3C-SiC, Ag replacing Si, 3C polytype, charge 0, spin 3/2, about Td symmetry, nucleus: Si with 4 C at 1.89 Å, 5.34 Å from the atom with the most spin, mean of 12 alike by r2SCAN on HSE06 geometries → net spin on the atom (in its Voronoi cell) 0.000 electrons
amorphous Ga-Zn oxide (Ga:Zn = 1:1), Ga atom (bonded to 4 O; 2.77 Å from the defect) at interstitial H (charge -1; as a hydroxyl; nearest metals Zn at 2.3 Å, Zn at 2.5 Å, Zn at 2.6 Å, Zn at 2.6 Å and Ga at 2.8 Å) by HSE06 on r2SCAN geometries (remark: such values missed their lab check; a learned potential made the glass; metals trap two of the electrons; the sign means little, as η is near 1) → quadrupole coupling C_Q of ⁷¹Ga -8.9 MHz